DFT results

Q: What does HSE06 give for Nb₆Mo₅Cu (#71)?
A: The calculated electronic band gap is 0.00 eV.

Task: estimate the HSE06 result for Cs2CaZn2Se2S2 (C2/m).
Answer: shear modulus (VRH average) 16.47 GPa, Hill Young's modulus EH 40.77 GPa, ΔH_mix relative to Cs₂CaZn₂S₄ (C2/m) and Cs₂CaZn₂Se₄ (C2/m) 12.73 meV/atom, VRH Poisson's ratio 0.238, polycrystalline P-wave velocity 3.358 km s⁻¹ and polycrystalline shear wave velocity 1.970 km s⁻¹